Task: estimate the optB88-vdW result for chalcopyrite silver gallium telluride.
Answer: formation energy -0.2 eV/atom
Experiment gives it a formation enthalpy of -140.2 kJ/mol.

Q: What does MACE-MPA-0 (machine-learned potential) give for tetragonal CaTl2GeSe4 in I-42m, No. 121?
A: The formation energy is -0.8 eV/atom.

Task: estimate the DFT (r2SCAN) result for LuCoIrGe2 in I-4m2.
Answer: formation energy -0.6 eV/atom

Task: estimate the mBEEF result for ZrVI6 in P-31m (remark: not the ground state; doubtful: it includes the strain energy of another functional's geometry).
Answer: formation energy -1.1 eV/atom

Q: What does DFT (PBEsol) give for Sr3Sb2O8 in R-3m?
A: The formation energy is -2.2 eV/atom.

Task: estimate the PET-MAD-S 1.6 (machine-learned potential) result for monoclinic KICl2 (potassium dichloroiodate) in C2/c, No. 15.
Answer: formation energy -1.3 eV/atom

Task: estimate the WC result for trigonal Mg4PbSiO8 in P3m1, No. 156 (remark: doubtful: it includes the strain energy of another functional's geometry).
Answer: formation energy -2.3 eV/atom

Q: What does r²SCAN+D3(BJ) give for cubic Mg3HgTe4 in P-43m, No. 215?
A: The formation energy is -0.8 eV/atom.